Hf2CrMn3 (space group R-3m) by OFR2 (remark: doubtful) → DOS near E_F (about ±0.4 eV) 0.811 states/eV per atom, spin polarization ratio near the Fermi energy 23.84 %, maximum site-projected spin moment 1.430 μ_B
chalcopyrite-ordered Ga2AsSb, (110) facet, 8.4 Å slab by TASK → electron affinity χ 3.4 eV
Li2H8AsPC2O6 (space group P21) by DFT-LDA (remark: doubtful: it includes the strain energy of another functional's geometry) → energy of mixing ΔE_mix (reference states: LiH4PCO3 and LiH4AsCO3, both in space group P21/c) 0.812 meV per atom
B13C2 (space group R-3m), Ga substituting for B (next to 5 B and 1 C), 1 in 52 by HSE12s → DOS near E_F (about ±0.4 eV) 0.091 states/eV per atom
ZrPtZnIn (space group F-43m), (110) facet, 6.9 Å slab by DFT (r2SCAN) → work function 4.3 eV
Sc2Cu5NiGe (space group Cm) by DFT (r2SCAN) → density 7.040 g/cc, mean nearest-neighbour (NN) spacing 2.431 angstrom, cell parameter a 8.591 angstrom, lattice parameter b 5.165 angstrom, c-axis lattice parameter 5.820 angstrom, lattice angle β of the conventional cell 100.1 deg
Al7P6As (space group Imm2), Vac_P⁰ center (site 1 of 3), periodic cell with 28 atoms by DFT (r2SCAN) (remark: doubtful) → total spin moment per cell 0.333 μ_B, maximum site-projected spin moment 0.035 μ_B
Ca2Pt4AgGa3 (space group P-4m2), Al_Ga center (5-fold site), substitution level 1/12 by hybrid DFT (HSE06) → DOS near E_F (about ±0.4 eV) 0.295 states/eV per atom
LaZrNbN3 (space group P21/m) by r2SCAN+SOC (remark: doubtful: it includes the strain energy of another functional's geometry) → formation energy -1.6 eV/atom
FeCoPt3Ni4 (space group Cm) by EAM (force field) → B_0 199 GPa
Ba2MgZn3Al4 (space group P-4m2), Vac_Al⁰ center (site 1 of 3), 30-atom cell, chemical potentials of the pure elements by PET-MAD-S 1.6 (machine-learned potential) → defect formation enthalpy ΔH_f 1.2 eV
Ta3As (space group P1), As_i⁰ center, in the arsenic-rich limit, using a cell of 32 atoms by DFT (r2SCAN) → defect formation enthalpy ΔH_f 3.7 eV